MS0 gives NiHfSi<sub>4</sub> (R-3m) a formation energy of -0.2 eV/atom.
PET-MAD-S 1.6 (machine-learned potential) predicts that Y<sub>4</sub>Te<sub>5</sub>Se<sub>3</sub> (Fmm2) has a formation energy of -1.5 eV/atom.